Computed values

compound; space group; functional; remark; result
monoclinic K2AgU2Se6; C2/m; r²SCAN+rVV10 shifted to the HSE06 gap; -; "RI at 589 nm (close to the ab-plane normal) 2.51; real part of the refractive index at 589 nm with the electric field 5° off the b axis 2.72; refractive index at 589 nm in a direction 8° from the a axis 2.74"
trigonal RbKHgF6; P3m1; r2SCAN; -; "shortest Hg–F bond length 2.08 Å; shortest K–F bond length 2.86 Å; shortest Rb–F bond length 2.86 Å"
trigonal K3RuO5; P3121; HSE06; -; theoretical lowest direct bandgap 1.79 eV
monoclinic Pd8As2Te; C2/m; r2SCAN; -; "elastic modulus c11 149 GPa; elastic modulus c12 123 GPa; elastic modulus c13 109 GPa; elastic modulus c22 187 GPa; elastic modulus c23 131 GPa; elastic modulus c33 197 GPa"
MnNi5P; P4/mmm; r2SCAN; metallic, and in good metals electrons carry most of the heat; "bulk modulus divided by modulus of rigidity 2.19; speed of longitudinal sound waves 6.27 km/s; shear sound velocity 3.34 km/s; average acoustic velocity 3.73 km/s; ΘD 494 K; minimum lattice thermal conductivity κ_min 1.4 W/(m K)"
monoclinic BaMgZn; P21/c; r2SCAN; -; "optical dielectric constant (real part, 633 nm) -9.2; dielectric loss factor ε″ at 633 nm wavelength 12"
tetragonal Ba2Cu3O4F2; I4/mmm; HSE06; -; theoretical lowest direct bandgap 3.51 eV
SrIr2Al10; Cmcm; r2SCAN; -; "interband imaginary permittivity ε″ at 3 eV 19; interband imaginary permittivity ε″ at 5 eV 8.9"
orthorhombic MnRu3Al2; Cmmm; r2SCAN; -; "interband imaginary permittivity ε″ at 3 eV 20; interband imaginary permittivity ε″ at 5 eV 8.0"
tetragonal LaScAu2; P4/mmm; r2SCAN; -; "shortest Sc–Au bond length 2.89 Å; shortest La–Au bond length 3.31 Å"
tetragonal Li2HfTiPd2In2; P-4m2; r2SCAN; -; "In 5s PDOS per atom integrated over occupied states 1.1; barycentre of the filled part of the In 5s band referenced to the valence band edge Ev -6.06 eV; In 5p PDOS per atom integrated over occupied states 2.8; barycentre of the filled part of the In 5p band referenced to the valence band edge Ev -2.24 eV"
cubic Cs2NaNdBr6; Fm-3m; r²SCAN+rVV10 shifted to the HSE06 gap; 4f levels left out; "long-wavelength index of refraction 1.75; electronic dielectric constant 3.08; 589 nm refractive index 1.79; Abbe value 31; threshold energy for direct absorption of 1 per micrometer 5.45 eV; theoretical absorption edge offset above Eg 0.15 eV"
MgPt5Ag2; I4/mmm; r2SCAN; -; "⟨q_Bader⟩(Mg) 1.66 e; ⟨q_Bader⟩(Pt) -0.42 e; ⟨q_Bader⟩(Ag) 0.23 e"
tetragonal Cs2V4O9; I-42d; r²SCAN+U; -; "elastic modulus c11 91.2 GPa; elastic modulus c12 36.1 GPa; elastic modulus c13 21.2 GPa; elastic modulus c33 60.3 GPa; elastic modulus c44 11.8 GPa; elastic modulus c66 32.4 GPa"
hexagonal Mn4ZnInC2; P-6m2; r2SCAN; -; "relative change in magnetic moment per unit volumetric strain, (dM/M)/(dV/V) 0.68; bulk modulus 139 GPa"
monoclinic C4H10Cl4O2W; Cc; r²SCAN+rVV10; -; "effective DOS Nv (T = 300 K) 1e+21 cm⁻³; E(VB) − E(VB−1) in the spin channel of the valence-band maximum 0.00 eV; magnitude of the VBM offset between spin channels 2.53 eV"